Simulation summary

B6PBi3Sb2 (P3m1), +0.8% uniaxial strain along [1-100]
functional: HSEsol
computed bandgap: 0.38 eV

ordered GeSe0.75Te0.25 (Pm), -0.8% axial strain in the [010] direction
functional: DD-r²SCANH
computed bandgap: 0.99 eV

Co6Hf4InMg3 (Pm)
functional: HISS
computed bandgap: 0.00 eV

CrNa6S4 (P63mc), spins antiparallel between neighbouring (0001) planes
functional: DFT-HSE06
computed bandgap: 1.89 eV

VNO2F6 (Cmmm), at 0.5 GPa
functional: HSE06+D3
computed bandgap: 5.11 eV

Fe3RuTi4 (I4/mmm)
functional: v2-sregTM
computed bandgap: 0.00 eV

IrPd2AgO6 (R3), on the lattice of IrNi2AgO6
functional: r²SCAN+rVV10
computed bandgap: 0.00 eV

AlN (Fmm2)
functional: DD-r²SCANH
computed bandgap: 3.22 eV
measured: AlN (2H, P63mc): band gap 6.2 eV (direct)

Ni2PtCo7 (P3m1)
functional: DFT-PBEsol
computed bandgap: 0.00 eV

Cu2MnTiS4 (Fmm2)
functional: AM05
computed bandgap: 0.64 eV

CuLi8 (I4/mmm)
functional: DFT-PBEsol
computed bandgap: 0.00 eV

Mn8CrVTa6 (I4/mmm)
functional: PBEsol+DMFT
computed bandgap: 0.00 eV